crystal; space group; method; result
triclinic CoSbO2(PO4); P-1, triclinic; PET-OMat, harmonic, on a structure that the potential relaxed and DFT didn't; "minimum optical mode frequency at Γ from a machine-learning force field (MLFF, imaginary modes negative) 76 cm^-1; highest Γ-point phonon frequency without LO-TO splitting (machine-learning potential) 1122 cm^-1; phonon ω_min over cell-doubling q (ML potential, < 0 if imaginary) 45 cm^-1; MLIP minimum phonon frequency ω_min (negative if imaginary, otherwise 0) 0 cm^-1; phonon ω_max (MLIP) 1189 cm^-1; average phonon frequency from a machine-learning interatomic potential 426 cm^-1"
tetragonal GeIr2O7; P4_2/mnm, tetragonal; PET-OMat, harmonic, on a structure that the potential relaxed and DFT didn't; "minimum optical mode frequency at Γ from a machine-learning force field (MLFF, imaginary modes negative) 40 cm^-1; highest Γ-point phonon frequency without LO-TO splitting (machine-learning potential) 762 cm^-1; phonon ω_min over cell-doubling q (ML potential, < 0 if imaginary) 21 cm^-1; MLIP minimum phonon frequency ω_min (negative if imaginary, otherwise 0) 0 cm^-1; phonon ω_max (MLIP) 768 cm^-1; average phonon frequency from a machine-learning interatomic potential 398 cm^-1"
monoclinic AuGeN; P2_1/m, monoclinic; PET-MAD, harmonic, on a structure that the potential relaxed and DFT didn't; "minimum optical mode frequency at Γ from a machine-learning force field (MLFF, imaginary modes negative) 7 cm^-1; highest Γ-point phonon frequency without LO-TO splitting (machine-learning potential) 912 cm^-1; phonon ω_min over cell-doubling q (ML potential, < 0 if imaginary) -33 cm^-1; MLIP minimum phonon frequency ω_min (negative if imaginary, otherwise 0) -33 cm^-1; phonon ω_max (MLIP) 934 cm^-1"
monoclinic In2Ge3N4; C2/m, monoclinic; a learned potential, harmonic, on a structure that the potential relaxed and DFT didn't; "minimum optical mode frequency at Γ from a machine-learning force field (MLFF, imaginary modes negative) 5 cm^-1; highest Γ-point phonon frequency without LO-TO splitting (machine-learning potential) 953 cm^-1; phonon ω_min over cell-doubling q (ML potential, < 0 if imaginary) -6 cm^-1; phonon ω_max (MLIP) 966 cm^-1"
orthorhombic InW2N5; Pbam, orthorhombic; PET-MAD, harmonic, on a structure that the potential relaxed and DFT didn't; "minimum optical mode frequency at Γ from a machine-learning force field (MLFF, imaginary modes negative) 49 cm^-1; highest Γ-point phonon frequency without LO-TO splitting (machine-learning potential) 1085 cm^-1; phonon ω_min over cell-doubling q (ML potential, < 0 if imaginary) 37 cm^-1; MLIP minimum phonon frequency ω_min (negative if imaginary, otherwise 0) 0 cm^-1; phonon ω_max (MLIP) 1097 cm^-1; average phonon frequency from a machine-learning interatomic potential 384 cm^-1"
orthorhombic BaY3InSi2; Pmmn, orthorhombic; PET-OMat, harmonic, on a structure that the potential relaxed and DFT didn't; "minimum optical mode frequency at Γ from a machine-learning force field (MLFF, imaginary modes negative) 24 cm^-1; highest Γ-point phonon frequency without LO-TO splitting (machine-learning potential) 328 cm^-1; phonon ω_min over cell-doubling q (ML potential, < 0 if imaginary) -38 cm^-1; MLIP minimum phonon frequency ω_min (negative if imaginary, otherwise 0) -38 cm^-1; phonon ω_max (MLIP) 331 cm^-1"
monoclinic calcium zirconium selenide (CaZrSe3); P2/m, monoclinic; PET-MAD, harmonic, on a structure that the potential relaxed and DFT didn't; "minimum optical mode frequency at Γ from a machine-learning force field (MLFF, imaginary modes negative) 9 cm^-1; highest Γ-point phonon frequency without LO-TO splitting (machine-learning potential) 267 cm^-1; phonon ω_min over cell-doubling q (ML potential, < 0 if imaginary) 3 cm^-1; MLIP minimum phonon frequency ω_min (negative if imaginary, otherwise 0) 0 cm^-1; phonon ω_max (MLIP) 276 cm^-1; average phonon frequency from a machine-learning interatomic potential 145 cm^-1"
tetragonal BaMo2O6; P4/m, tetragonal; PET-MAD, harmonic, on a structure that the potential relaxed and DFT didn't; "minimum optical mode frequency at Γ from a machine-learning force field (MLFF, imaginary modes negative) 41 cm^-1; highest Γ-point phonon frequency without LO-TO splitting (machine-learning potential) 676 cm^-1; phonon ω_min over cell-doubling q (ML potential, < 0 if imaginary) 32 cm^-1; MLIP minimum phonon frequency ω_min (negative if imaginary, otherwise 0) 0 cm^-1; phonon ω_max (MLIP) 777 cm^-1; average phonon frequency from a machine-learning interatomic potential 313 cm^-1"
orthorhombic Sc4As2S3; Immm, orthorhombic; PET-MAD, harmonic, on a structure that the potential relaxed and DFT didn't; "minimum optical mode frequency at Γ from a machine-learning force field (MLFF, imaginary modes negative) 93 cm^-1; highest Γ-point phonon frequency without LO-TO splitting (machine-learning potential) 329 cm^-1; phonon ω_min over cell-doubling q (ML potential, < 0 if imaginary) 37 cm^-1; MLIP minimum phonon frequency ω_min (negative if imaginary, otherwise 0) 0 cm^-1; phonon ω_max (MLIP) 338 cm^-1; average phonon frequency from a machine-learning interatomic potential 200 cm^-1"
BiPd2ZrS6; Pm; PET-MAD, harmonic, on a structure that the potential relaxed and DFT didn't; "minimum optical mode frequency at Γ from a machine-learning force field (MLFF, imaginary modes negative) 11 cm^-1; highest Γ-point phonon frequency without LO-TO splitting (machine-learning potential) 522 cm^-1; phonon ω_min over cell-doubling q (ML potential, < 0 if imaginary) -3 cm^-1; phonon ω_max (MLIP) 527 cm^-1"
rhombohedral Sr3SnO4; R3m, rhombohedral; PET-MAD, harmonic, on a structure that the potential relaxed and DFT didn't; "minimum optical mode frequency at Γ from a machine-learning force field (MLFF, imaginary modes negative) 93 cm^-1; highest Γ-point phonon frequency without LO-TO splitting (machine-learning potential) 453 cm^-1; phonon ω_min over cell-doubling q (ML potential, < 0 if imaginary) 58 cm^-1; MLIP minimum phonon frequency ω_min (negative if imaginary, otherwise 0) 0 cm^-1; phonon ω_max (MLIP) 532 cm^-1; average phonon frequency from a machine-learning interatomic potential 224 cm^-1"
orthorhombic Cd3Be2O5; Pca2_1, orthorhombic; PET-MAD, harmonic, on a structure that the potential relaxed and DFT didn't; "minimum optical mode frequency at Γ from a machine-learning force field (MLFF, imaginary modes negative) 25 cm^-1; highest Γ-point phonon frequency without LO-TO splitting (machine-learning potential) 986 cm^-1; phonon ω_min over cell-doubling q (ML potential, < 0 if imaginary) 13 cm^-1; MLIP minimum phonon frequency ω_min (negative if imaginary, otherwise 0) 0 cm^-1; phonon ω_max (MLIP) 1006 cm^-1; average phonon frequency from a machine-learning interatomic potential 381 cm^-1"
orthorhombic Ni3GaP3; Imm2, orthorhombic; a learned potential, harmonic, on a structure that the potential relaxed and DFT didn't; "minimum optical mode frequency at Γ from a machine-learning force field (MLFF, imaginary modes negative) 13 cm^-1; highest Γ-point phonon frequency without LO-TO splitting (machine-learning potential) 529 cm^-1; phonon ω_min over cell-doubling q (ML potential, < 0 if imaginary) 6 cm^-1; MLIP minimum phonon frequency ω_min (negative if imaginary, otherwise 0) 0 cm^-1; phonon ω_max (MLIP) 529 cm^-1; average phonon frequency from a machine-learning interatomic potential 247 cm^-1"
orthorhombic CuAuSe; Pnma, orthorhombic; PET-MAD, harmonic, on a structure that the potential relaxed and DFT didn't; "minimum optical mode frequency at Γ from a machine-learning force field (MLFF, imaginary modes negative) 24 cm^-1; highest Γ-point phonon frequency without LO-TO splitting (machine-learning potential) 268 cm^-1; phonon ω_min over cell-doubling q (ML potential, < 0 if imaginary) 21 cm^-1; MLIP minimum phonon frequency ω_min (negative if imaginary, otherwise 0) 0 cm^-1; phonon ω_max (MLIP) 272 cm^-1; average phonon frequency from a machine-learning interatomic potential 125 cm^-1"
monoclinic Ru2WO7; P2_1, monoclinic; PET-OMat, harmonic, on a structure that the potential relaxed and DFT didn't; "minimum optical mode frequency at Γ from a machine-learning force field (MLFF, imaginary modes negative) 27 cm^-1; highest Γ-point phonon frequency without LO-TO splitting (machine-learning potential) 989 cm^-1; phonon ω_min over cell-doubling q (ML potential, < 0 if imaginary) 14 cm^-1; MLIP minimum phonon frequency ω_min (negative if imaginary, otherwise 0) 0 cm^-1; phonon ω_max (MLIP) 1018 cm^-1; average phonon frequency from a machine-learning interatomic potential 390 cm^-1"
orthorhombic BaHfAg4; Pmma, orthorhombic; PET-MAD, harmonic, on a structure that the potential relaxed and DFT didn't; "minimum optical mode frequency at Γ from a machine-learning force field (MLFF, imaginary modes negative) 3 cm^-1; highest Γ-point phonon frequency without LO-TO splitting (machine-learning potential) 163 cm^-1; phonon ω_min over cell-doubling q (ML potential, < 0 if imaginary) -10 cm^-1; MLIP minimum phonon frequency ω_min (negative if imaginary, otherwise 0) -10 cm^-1; phonon ω_max (MLIP) 175 cm^-1"
tetragonal CuCo3O4; P4_2/mmc, tetragonal; PET-OMat, harmonic, on a structure that the potential relaxed and DFT didn't; "minimum optical mode frequency at Γ from a machine-learning force field (MLFF, imaginary modes negative) 34 cm^-1; highest Γ-point phonon frequency without LO-TO splitting (machine-learning potential) 538 cm^-1; phonon ω_min over cell-doubling q (ML potential, < 0 if imaginary) 19 cm^-1; MLIP minimum phonon frequency ω_min (negative if imaginary, otherwise 0) 0 cm^-1; phonon ω_max (MLIP) 549 cm^-1; average phonon frequency from a machine-learning interatomic potential 292 cm^-1"
tetragonal BaTiP2; P4/nmm, tetragonal; PET-MAD, harmonic, on a structure that the potential relaxed and DFT didn't; "minimum optical mode frequency at Γ from a machine-learning force field (MLFF, imaginary modes negative) 60 cm^-1; highest Γ-point phonon frequency without LO-TO splitting (machine-learning potential) 454 cm^-1; phonon ω_min over cell-doubling q (ML potential, < 0 if imaginary) 34 cm^-1; MLIP minimum phonon frequency ω_min (negative if imaginary, otherwise 0) 0 cm^-1; phonon ω_max (MLIP) 454 cm^-1; average phonon frequency from a machine-learning interatomic potential 201 cm^-1"
trigonal AlSnN; P3m1, trigonal; PET-MAD, harmonic, on a structure that the potential relaxed and DFT didn't; "minimum optical mode frequency at Γ from a machine-learning force field (MLFF, imaginary modes negative) 6 cm^-1; highest Γ-point phonon frequency without LO-TO splitting (machine-learning potential) 826 cm^-1; phonon ω_min over cell-doubling q (ML potential, < 0 if imaginary) 3 cm^-1; MLIP minimum phonon frequency ω_min (negative if imaginary, otherwise 0) 0 cm^-1; phonon ω_max (MLIP) 833 cm^-1; average phonon frequency from a machine-learning interatomic potential 366 cm^-1"
orthorhombic CaNb6Ga; Cmcm, orthorhombic; PET-MAD, harmonic, on a structure that the potential relaxed and DFT didn't; "minimum optical mode frequency at Γ from a machine-learning force field (MLFF, imaginary modes negative) 2 cm^-1; highest Γ-point phonon frequency without LO-TO splitting (machine-learning potential) 240 cm^-1; phonon ω_min over cell-doubling q (ML potential, < 0 if imaginary) 1 cm^-1; MLIP minimum phonon frequency ω_min (negative if imaginary, otherwise 0) 0 cm^-1; phonon ω_max (MLIP) 240 cm^-1; average phonon frequency from a machine-learning interatomic potential 130 cm^-1"
orthorhombic Mn3CoSb5; Cmc2_1, orthorhombic; PET-OMat, harmonic, on a structure that the potential relaxed and DFT didn't; "minimum optical mode frequency at Γ from a machine-learning force field (MLFF, imaginary modes negative) 36 cm^-1; highest Γ-point phonon frequency without LO-TO splitting (machine-learning potential) 240 cm^-1; phonon ω_min over cell-doubling q (ML potential, < 0 if imaginary) 18 cm^-1; MLIP minimum phonon frequency ω_min (negative if imaginary, otherwise 0) 0 cm^-1; phonon ω_max (MLIP) 240 cm^-1; average phonon frequency from a machine-learning interatomic potential 141 cm^-1"
Li3O2; C2/m; PET-MAD, harmonic, on a structure that the potential relaxed and DFT didn't; "minimum optical mode frequency at Γ from a machine-learning force field (MLFF, imaginary modes negative) 150 cm^-1; highest Γ-point phonon frequency without LO-TO splitting (machine-learning potential) 908 cm^-1; phonon ω_min over cell-doubling q (ML potential, < 0 if imaginary) 96 cm^-1; MLIP minimum phonon frequency ω_min (negative if imaginary, otherwise 0) 0 cm^-1; phonon ω_max (MLIP) 922 cm^-1; average phonon frequency from a machine-learning interatomic potential 439 cm^-1"
orthorhombic CuSc3O6; Pbam, orthorhombic; PET-MAD, harmonic, on a structure that the potential relaxed and DFT didn't; "minimum optical mode frequency at Γ from a machine-learning force field (MLFF, imaginary modes negative) -19 cm^-1; highest Γ-point phonon frequency without LO-TO splitting (machine-learning potential) 738 cm^-1; phonon ω_min over cell-doubling q (ML potential, < 0 if imaginary) -109 cm^-1; MLIP minimum phonon frequency ω_min (negative if imaginary, otherwise 0) -109 cm^-1; phonon ω_max (MLIP) 744 cm^-1"
rhombohedral Sc2Mg3Co3; R-3m, rhombohedral; PET-OMat, harmonic, on a structure that the potential relaxed and DFT didn't; "minimum optical mode frequency at Γ from a machine-learning force field (MLFF, imaginary modes negative) 14 cm^-1; highest Γ-point phonon frequency without LO-TO splitting (machine-learning potential) 301 cm^-1; phonon ω_min over cell-doubling q (ML potential, < 0 if imaginary) 5 cm^-1; MLIP minimum phonon frequency ω_min (negative if imaginary, otherwise 0) 0 cm^-1; phonon ω_max (MLIP) 312 cm^-1; average phonon frequency from a machine-learning interatomic potential 182 cm^-1"